First-principles data

ReTi2S2Se4 (P3m1, no. 156) / r2SCAN+D3(BJ) / density of electronic states g(E) within roughly 0.2 eV on either side of the Fermi level 0.394 states/eV per atom